Calculated properties

Q: What does DFT-r2SCAN give for tetragonal Al₂Ir (I4/mmm)?
A: The volume is 14 Å3/atom.

Task: estimate the r2SCANh result for monoclinic AlLiSb₂Se₂Sr₃ (P2/m).
Answer: theoretical E_gap 1.3 eV

Q: What does a learned potential, on a structure that the potential relaxed and DFT didn't give for Na6Ba3Zr26N39 (R3)?
A: The equilibrium volume V_0 from ML force field relaxation only (no DFT relaxation) is 14.56 Å3/atom, the energy of formation ΔE_f from a machine-learned interatomic potential at the geometry optimized with that potential rather than DFT is -1.491 eV atom⁻¹ and the ΔE_MLIP vs. competing phases (MLIP-relaxed, not DFT-relaxed) is 59 meV atom⁻¹.

Q: What does DFT-r2SCAN give for triclinic ordered Hf₀.₇₅Zr₀.₂₅O₂ (P1̄)?
A: The volumetric mass density is 9.03 g/cm3, the energy above the convex hull of competing phases is 1 meV atom⁻¹ and the E_coh per atom is 7.77 eV atom⁻¹.

Q: What does DFT-r2SCAN give for monoclinic Bi₃S₆Sb (Pm)?
A: The G is 11 GPa and the Young's modulus E is 29 GPa.

Task: estimate the r2SCAN+rVV10 result for Mg2Sc2SbN5 (P-1).
Answer: total magnetic moment per atom 0.0 Bohr magnetons per atom

Task: estimate the DFT-r2SCAN result for the (201̄) surface plane of monoclinic As₉Cs₅Cu₁₅O₄₀Rb₁₀Sb (Cm) (remark: may be polar).
Answer: surface energy 0.6 J/m^2

Task: estimate the DFT-r2SCAN result for rhombohedral InLiS₃Zn (R3m).
Answer: formation enthalpy -1.0 eV atom⁻¹

Task: estimate the DFT-r2SCAN result for orthorhombic SSe₂Zn₃ (Imm2).
Answer: electronic dielectric permittivity ε_el (r2SCAN meta-GGA) 6.07

Q: What does DFT-HSE06 give for AgAl5Se4S4 (F-43m)?
A: The volume is 20 Å3/atom.

Task: estimate the r2SCAN+rVV10 result for CrWO6 (C2/m).
Answer: volume 13 Å3/atom

Task: estimate the r2SCAN+rVV10 result for Cd3ZnTe4 (I-42m).
Answer: volume 33 Å3/atom

Q: What does DFT-r2SCAN give for tetragonal Ba₂LaO₇V₂ (I4/mmm)?
A: The bulk modulus is 138 GPa.

Task: estimate the DFT-r2SCAN result for tetragonal hafnium molybdate (P4/nnc).
Answer: G 40 GPa and Young's modulus E 97 GPa

Q: What does DFT-r2SCAN give for tetragonal As₂NiO₄ (P4₂/mbc)?
A: The formation enthalpy is -1.3 eV atom⁻¹.

Task: estimate the r2SCAN+rVV10 result for orthorhombic Si₄SrY₃ (Cmcm).
Answer: total magnetic moment per atom 0.0 Bohr magnetons per atom

Measurements on Ni (fcc, Fm-3m) find an ordered moment of 0.6 μB (for Ni, 0 K, neutron diffraction) and a saturation magnetisation of 0.641 T (0 K, bulk).
Task: estimate the OFR2 result for hcp nickel (P6₃/mmc).
Answer: max. atomic moment 0.69 μB, magnetization 0.72 T, magnitude of the spin polarisation P at the Fermi energy 84 % and E(lowest non-FM order) − E(FM) 36 meV per magnetic atom

Task: estimate the r2SCAN+rVV10 result for the (102) surface plane of tetragonal AgInMg₂S₄ (I4̄2m).
Answer: valence band maximum below the vacuum level 5.9 eV

Q: What does r2SCAN+rVV10 give for trigonal ClGaMgS₂ (P321)?
A: The formation enthalpy is -1.4 eV atom⁻¹.

Task: estimate the DFT-r2SCAN result for monoclinic Al₂GaInN₈Sn₂Zn₂ (Pc).
Answer: electronic dielectric permittivity ε_el (r2SCAN meta-GGA) 5.84

Q: What does DFT-r2SCAN give for tetragonal Ca₃ErLiO₅ (I4̄)?
A: The volume is 13 Å3/atom.

Experimentally, GdScO3 (Pnma) has a density of 6.638 g/cm³ (perovskite, from unit-cell volume).
Task: estimate the DFT-r2SCAN result for orthorhombic gadolinium scandium oxide.
Answer: volumetric mass density 6.64 g/cm3, energy above the convex hull of competing phases -6 meV atom⁻¹ and E_coh per atom 7.11 eV atom⁻¹

Q: What does r2SCAN+rVV10 give for the (10-10) surface of Li3Sb(OH)6Cl2 (P63mc)?
A: The surface energy is 0.4 J/m^2.

Q: What does r2SCAN+U give for Rb2NaCrF6 (Fm-3m) (remark: the magnetic order is undecided)?
A: The E(lowest non-FM order) − E(FM) is 0.0 meV per magnetic atom.